r²SCAN+rVV10 predicts that Li2CeBr6 (space group P-31m) has a ΔE_hull of 0.0 meV atom⁻¹, a cohesion energy of 3.58 eV/atom and a density of 4.14 g/cm3.
r²SCAN+rVV10 and r²SCAN gives triclinic ZnGa2Te3Se (space group P1) a conduction-band Fröhlich electron–phonon coupling constant of 0.306, a polaron binding energy E_pol (electron) of 7.8 meV, an electron polaron effective mass of 0.22 mₑ, an α_h of 0.444, an E_b (hole polaron) of 11 meV and a mean longitudinal optical phonon energy of 25 meV.
DFT-HSE06 gives the Mg 2p3/2 core level of ScMgPdGa (space group F-43m) a binding energy E_B (E_F = 0) of 49.17 eV.
HSE06 with spin–orbit coupling predicts that valence-band holes in monoclinic PdS2 (space group C2/m) has a 300 K Seebeck coefficient when doped to 1e+18 carriers per cubic centimeter of 499 μV/K, a 300 K Seebeck coefficient when doped to 1e+19 carriers per cubic centimeter of 304 μV/K, a 300 K Seebeck coefficient when doped to 1e+20 carriers per cubic centimeter of 130 μV/K and a 300 K Seebeck coefficient when doped to 1e+21 carriers per cubic centimeter of 36 μV/K.